First-principles data

When PbRaLi₂Se₄ (space group I4̄2m) is calculated with PET-MAD-S 1.6 (machine-learned potential), the enthalpy of formation is -1.19 eV per atom.
We ran SevenNet-l3i5 (machine-learned potential) on RbLi₃Ta₄O₁₂ (space group Im3̄, No. 204) and found that its enthalpy of formation is -2.63 eV per atom.
We ran PET-OMat-S+D3(BJ) (machine-learned potential) on NpBr$_{3}$ (space group P6$_{3}$/m) and found that its enthalpy of formation is -1.56 eV per atom. In experiments on NpBr3 (P63/m), the formation enthalpy is -725 kJ/mol (hexagonal, 298 K).
When MgTiN$_{2}$ (space group P3m1) is calculated with r2SCAN, the enthalpy of formation is -1.41 eV per atom.
When Hf$_{2}$N$_{2}$Se (space group P$\bar{3}$m1) is calculated with optB86b-vdW, the enthalpy of formation is -1.83 eV per atom.
We ran mBEEF on Ti$_{5}$Cu$_{3}$Al$_{2}$ (space group P3m1) (remark: doubtful: it includes the strain energy of another functional's geometry) and found that its enthalpy of formation is -0.06 eV per atom.
We ran LDA on MgHg$_{2}$SSe$_{2}$ (space group P3m1) (remark: doubtful: it includes the strain energy of another functional's geometry) and found that its enthalpy of formation is -0.51 eV per atom.
We ran PBEsol on TaRu$_{2}$Al$_{2}$Ge (space group I4/mmm) and found that its enthalpy of formation is -0.46 eV per atom.
We ran PBEsol on B$_{6}$PAs$_{3}$Sb$_{2}$ (space group P3m1) and found that its enthalpy of formation is 0.13 eV per atom.
When Pd$_{2}$PtAl$_{2}$ (space group C2) is calculated with PET-OMat-S (machine-learned potential), the enthalpy of formation is -0.70 eV per atom.
We ran PBEsol+D3 on Cs2Ge2Se5 (space group P21/c) (remark: doubtful: it includes the strain energy of another functional's geometry) and found that its enthalpy of formation is -0.70 eV per atom.
We ran HSE06 on Li$_{5}$Ir$_{6}$Al (space group Immm) and found that its enthalpy of formation is -0.03 eV per atom.